Calculated properties

Q: What does DD-PBE0 on HSE06 geometries give for the Mg_Al-V_N associate in wurtzite AlN (charge -1, spin 1/2, about Cs symmetry, nucleus: Al with 4 N at 1.88 to 1.89 Å, 3.04 Å from the atom with the most spin) (remark: the isotropic part lacks core polarization)?
A: The ²⁷Al Fermi contact coupling A_iso is 17.7 MHz and the b(²⁷Al) = (A∥ − A_iso)/2 is 1.45 MHz.

Q: What does r²SCAN on HSE06 geometries give for the Ca_Al-Ge_Al associate in α-Al2O3 (space group No. 167) (charge -1, spin 1/2, about C3 symmetry, nucleus: Al with 6 O at 1.84 to 1.99 Å, 3.51 Å from the atom with the most spin, mean of 3 alike) (remark: this charge is never the stable one; the isotropic part lacks core polarization)?
A: The ²⁷Al Fermi contact coupling A_iso is 7.64 MHz and the b(²⁷Al) = (A∥ − A_iso)/2 is 0.64 MHz.